According to ωB97X-D3(BJ), gaseous Ru(CO)3(OH2)⁺ (doublet, cation of: aquatricarbonylruthenium) has a highest Hirshfeld spin population on one carbonyl ligand of 0.01 and a Hirshfeld spin population on the aqua ligand of 0.0.